Simulation summary

* NaNi3S3 in P63/m: r2SCAN+rVV10 ΔEf -0.63 eV atom⁻¹
* CaGeTe2 in Pm: hybrid DFT (HSE06) cell volume per atom 31.0 Å^3/atom
* W3Se5S in C2/m, temperature: 300: derived from AMSET without the carriers' screening of phonons (r2SCAN's bands fitted to HSE06's, with spin-orbit coupling), and from the phonons' Boltzmann equation (r2SCAN+rVV10) p-type zT_max at 300 K using the computed κ_lat 0.0196
* calcium gallate in P21: r2SCAN+rVV10 density 4.40 g cm⁻³, energy above the lowest-energy combination of other phases 39 meV atom⁻¹, cohesive energy 5.30 eV atom⁻¹
* MnIrO4 in I41md: r2SCAN+rVV10 bulk modulus K 277 GPa
* CuAlGeS4 in I-4: hybrid DFT (HSE06) calculated band-gap energy 3.10 eV
* Mg2Ga2Te2Se3 in P-3m1, carriers: holes: a model fitted to full electron-phonon transport (PBEsol, on bands fitted to HSE06's, with spin-orbit coupling) p-type PF_max (averaged over directions, model fitted to full electron-phonon matrix elements) 2.5 μW/(cm K²)
* HgPd2Te3 (mercury palladium telluride) in P-3m1: r2SCAN+rVV10 density 9.01 g cm⁻³, energy above the lowest-energy combination of other phases -30 meV atom⁻¹, cohesive energy 3.20 eV atom⁻¹, electronic DOS g(EF) 0.22 per eV per atom
* LaAl in Cmcm: DFT (r2SCAN) bulk modulus K 55 GPa
* MoOs3 intermetallic in P63/mmc, wavelength: 633, thickness: 10: r2SCAN, for the best-conducting or the mean polarisation (remark: above a zero of ε1 at 2.06 eV that is too damped to count) first plasmon energy Ep (best-conducting or mean polarisation) 13.10 eV
* La4ZnTe3 in Cmmm: DFT (r2SCAN) ΔEf -1.43 eV atom⁻¹
* strontium zinc oxide in Pnma, temperature: 300: Boltzmann equation in PET-MAD, on a structure that the potential relaxed and DFT didn't mean LTC at 300 K (phonon Boltzmann equation, machine-learned force field) 5.19 W/(m K), MLIP-BTE lattice thermal conductivity κL in the best-conducting direction at 300 K 6.80 W/(m K), lattice thermal conductivity along the least conductive direction at 300 K (BTE, machine-learned potential) 3.51 W/(m K), ratio of κL along the most conductive direction to that along the least conductive at 300 K (Boltzmann transport, ML interatomic potential) 1.93, isotopically pure mean κL at 300 K (MLIP, BTE) 5.24 W/(m K), MLIP-BTE average phonon linewidth normalized by frequency at 300 K 2.83 %
* Sr4SnN4 (strontium tin nitride) in P-1: r2SCAN+rVV10 lattice thermal conductivity along the a axis at 300 K from the Boltzmann transport equation with r2SCAN 3.23 W/(m K), κph(300 K) parallel to b from the Peierls–Boltzmann equation at the r²SCAN level 2.70 W/(m K), lattice thermal conductivity along [001] at 300 K obtained by solving the BTE with r2SCAN force constants 2.62 W/(m K), mean free path above which phonons carry half of the heat at 300 K (Boltzmann transport, r²SCAN) 32.8 nm, κL (avg., isotopically pure, 300 K, r2SCAN-BTE) 2.92 W/(m K), r2SCAN BTE 4ph share of heat-carrying phonon scattering at T = 300 K 6.9 %
* ordered In0.25Al0.75P in P-43m: an optimally tuned hybrid (PBE-based, with a spin-orbit correction) calculated band gap indirectness (E_dir − Eg) from the optimally tuned hybrid 0.00 eV
* Sc3Ni3Zn intermetallic in Cmcm: DFT (r2SCAN) cell volume per atom 15.9 Å^3/atom
* Ag4(SO4)Se in P213: DD-r2SCANH with spin-orbit coupling calculated band-gap energy 1.27 eV
* Sn2Te3 (tin telluride) in Pnma: DFT (r2SCAN) bulk modulus K 18 GPa
* CuCrTe2 (copper chromium telluride) in R3m: DFT (r2SCAN) density 6.45 g cm⁻³, cohesive energy 3.29 eV atom⁻¹, electronic DOS g(EF) 0.25 per eV per atom
* GaAlN2 in Pmc21: r2SCAN with independent particles and HSE06's gap, where absorption reaches 1 per μm optical absorption edge taken at α = 1 μm⁻¹ 4.40 eV
* Y4SiTe3 in Cmmm: DFT (r2SCAN) density 5.58 g cm⁻³, energy above the lowest-energy combination of other phases 8 meV atom⁻¹, electronic DOS g(EF) 0.39 per eV per atom
* high-temperature barium metasilicate: hybrid DFT (HSE06) calculated smallest direct band-gap energy Eg,dir 6.50 eV
* Mg2Pd5Te (magnesium palladium telluride) in Pbam: r2SCAN, from the optical spectrum ħω_p (Drude) 3.88 eV
* LaGeBO5 in P31: DFT (r2SCAN) density 5.15 g cm⁻³, energy above the lowest-energy combination of other phases -5 meV atom⁻¹, cohesive energy 6.30 eV atom⁻¹
* TmPd2Si in Pnma, (111) surface: DFT (r2SCAN) surface energy σ 1.56 J m⁻²
* GaAl3 intermetallic in Pm-3m: r2SCAN with the coupling to phonons γ (r2SCAN, with SOC correction if any) 5.37 mJ/(mol K²)
* MgZn3S4 in P3m1: hybrid DFT (HSE06) HSE06 BTE lattice thermal conductivity κL in the best-conducting direction at 300 K 20.82 W/(m K)
* NbV3O8 (niobium vanadium oxide) in Cm: hybrid DFT (HSE06) total magnetic moment per atom 0.00 μB/atom
* inverse spinel magnesium gallate in Imma: HSE06 with spin-orbit coupling, on the junction's k-mesh calculated junction material's electronic gap including spin–orbit effects 4.55 eV
* Y12Fe5C15 in P-62m: DFT (r2SCAN) ΔEf -0.40 eV atom⁻¹
* ThOs2Ge2 (thorium osmium germanide) in I4/mmm: rev-vdW-DF2 cell volume per atom 18.4 Å^3/atom
* CdAlSbTe in Pmn21: hybrid DFT (HSE06) cell volume per atom 32.0 Å^3/atom
* NaCu4O(PO4)2Cl in P21/c: r2SCAN+U density 4.10 g cm⁻³, energy above the lowest-energy combination of other phases -5 meV atom⁻¹